{"compound": "bare tungsten (110) substrate", "system": "band of the in-plane vibration of H bonded to three W (mixed with the up-and-down vibration of H bonded to three W; the higher in wavenumber of 2 such; 2 modes per cell) at the reacting site after the step H2 → H* + H* (H2 dissociates at a bond to H), 1.1 nm² cell", "method": "GGA-PBEsol", "remark": "not checked against measurements; the product may have lower forms", "infrared intensity (per cell, field normal to the surface) [km/mol]": 0.1}